DFT results

| Formula | Case | Method | Remark | Fermi level above the monoclinic HfO2 VBM at which charge states -1 and -2 have equal formation energy [eV] |
|---|---|---|---|---|
| C on Hf's site near the interface of monoclinic HfO2(001) on amorphous SiO2 | 0.4 Å into the monoclinic HfO2 from interface 2, at a site bonded to 7 O | TASK | one site in one model; a metastable level in HSE06; includes a wider rearrangement of the stack; its depth differs with its charge; the same calculation in HSE06 missed its lab check | 2.43 |